GeTe (space group R3m), polar rhombohedral structure, in compression along [2-1-10], other stresses relaxed
functional: r2SCAN
remark: past the first instability in r2SCAN
compressive true stress σ_true at 14% compressive strain: 9.75 GPa
compressive true stress σ_true at 16% compressive strain: 12.8 GPa
compressive true stress σ_true at 18% compressive strain: 15.7 GPa
compressive true stress σ_true at 19% compressive strain: 16.4 GPa
compressive true stress σ_true at 19.5% compressive strain: 16.1 GPa
compressive true stress σ_true at 20% compressive strain: 14.3 GPa